Simulation summary

- orthorhombic Si2N2O [Cmc21], B-for-Si substitution adjacent to an O-on-N antisite, charge +1, spin 1/2, about C1 symmetry, nucleus: O with 2 Si at 1.61 to 1.66 Å, 2.73 Å from the atom with the most spin: HSE06 p-projected spin magnetization within the atom's PAW sphere 0.018 electrons
- interstitial O near the a-HfO2/a-InGaZn4O7 interface, a-HfO2, 2.4 Å from interface 1, bonding 3 Hf + 1 O (charge +2) / 4 Hf (charge -2), E_F = E_v of a-InGaZn4O7, vs. the O2 molecule: HISS (remark: one site in one model; includes a wider rearrangement of the stack; the defect moves or rebonds away from this site; not converged with the cell's size; not checked against measurements) E^f (q = -1) 4.18 eV, E^f (q = -2) 5.96 eV
- decomposition of Si2Cl6* to SiCl2SiCl3* + Cl* over Co/Si-terminated CoSi(100) in the presence of coadsorbed CH2CHCH2 (2.6 nm⁻²), 1.17 nm² of surface per periodic cell: rev-vdW-DF2 Cl–Si distance in the transition state, breaking bond 2.80 Å, imaginary frequency of the transition state (magnitude, rigid slab) 59 1/cm, net Bader charge of the adsorbate at the transition state -0.79 e, E_ZPE(TS) − E_ZPE(IS) -0.01 eV
- wurtzite AlN, Ca-for-Al substitution adjacent to a Zr-for-Al substitution, charge +1, spin 1/2, about C1 symmetry, nucleus: Al with 4 N at 1.85 to 1.90 Å, 1.9 Å from the atom with the most spin, the lower in isotropic coupling's size of 2 such: PBEsol on HSE06 geometries (remark: the isotropic part lacks core polarization) isotropic hyperfine parameter a for ²⁷Al -18.7 MHz, ²⁷Al anisotropic hyperfine constant b (A∥ = a + 2b) 0.46 MHz
- (-111) surface of HfF4, reaction Hf* + 4 F* + 2 HNMe2(g) → Hf vacancy + HfF2(NMe2)2(g) + 2 HF(g) at a top Hf atom (originally bonded to 6 F), simulation cell with a 1.78 nm² cross-section parallel to the surface: ωB97M-V//r²SCAN+rVV10 (remark: r2SCAN+rVV10 missed its lab check on which materials etch) ΔE_overall per atom removed 5.20 eV
- β-Si3N4(0001) surface terminated with 6.0 NH2 and 6.0 NH per nm², band of the skeletal bend at CH bonded to two C and Ru (mixed with the bend of CH bonded to two C and Ru; skeletal bend at Ru bonded to five C and N; the higher in wavenumber of 2 such; 2 modes per cell) at the reacting site after the step N-H* + RuCp2 → N-Ru(C5H5)* + CpH, cell covering 1.5 square nanometres: HSE06-D3(BJ) (remark: not checked against measurements; the product may have lower forms) integrated IR absorption intensity per cell, polarised along the surface normal 0.6 km/mol
- diamond cubic Si [Fd-3m], substitutional S adjacent to substitutional Sb, charge 0, spin 1/2, about C3v symmetry, nucleus: Si with 4 Si at 2.35 to 2.36 Å, 3.86 Å from the atom with the most spin, mean of 3 alike: HSE06 (remark: the cell is far too small for this state; the isotropic part lacks core polarization) ²⁹Si A-tensor principal component of least magnitude -18.1 MHz, ²⁹Si A-tensor principal component of second-largest magnitude -18.3 MHz, ²⁹Si principal hyperfine coupling constant of largest magnitude -20.4 MHz
- cubic SiC (3C, F-43m) with 6.25% of the carbon atoms replaced by titanium (3.0×10²¹ cm⁻³), periodic impurity array (q = 0), undoped r2SCAN latt. params., site sym. 3m, w/o SOC: TASK on r²SCAN geometries (remark: not checked against measurements; the valence band edge is ill-defined) doping-induced shift of the lowest VBM-derived level -0.536 eV, spectral weight in the lowest-energy level arising from valence band edge splitting 38 %, dopant-induced energy shift of the second-lowest-lying state split from the valence-band edge -0.483 eV, spectral weight of the second-lowest sublevel of the split valence band edge 22 %, change on doping of the energy of the third-lowest level split off the valence band edge 1.178 eV, third-lowest split VB-edge level spectral weight 23 %